Calculated properties

r²SCAN+rVV10 predicts that a substrate-free Hf₀.₅Zr₀.₅O₂ film 8 cation layers thick, cut parallel to the (011) plane of the monoclinic P21/c crystal (Hf and Zr ordered in alternating planes, 1 × (O → 2 F) per face per 38 Å² surface cell) (remark: not checked against measurements; rough) has an energy of an S = 1 state with respect to the S = 0 state of 4.7 eV.

r²SCAN+rVV10 gives a free-standing (001)-cut slab of Pbca TiO₂ (brookite) containing 6 layers of metal atoms (Miller indices referred to a 9.2 × 5.4 × 5.1 Å cell, 2 HCl adsorbed per 50 Å² surface cell on each side) (remark: not checked against measurements; rough) an energy of an S = 1 state with respect to the S = 0 state of 3.1 eV.